Compound	System	Functional	Remark	log₁₀ of the uptake-rate ratio of oxidized Co to SiO2 at 150 °C	log₁₀ of the uptake-rate ratio of oxidized Co to SiO2 at 250 °C	log₁₀ of the uptake-rate ratio of oxidized Co to SiO2 at 350 °C
wurtzite CoO(0001) with 5.7 bridging OH per nm² (a model of cobalt's native oxide) versus amorphous SiO2 with 4.1 OH per nm²	initial uptake of bis(cyclopentadienyl)ruthenium with no inhibitor, precursor at 10 Pa	transition-state theory on r²SCAN+rVV10 (no better than guessing on published processes)	this method missed its lab check on sticking probabilities; first steps on ideal surfaces, not a film's selectivity; one patch of a glass that a learned potential made; the slab has a lower form; this approach missed its lab check on selectivity; uptake on oxidised Co is rough	11.3	9.0	7.4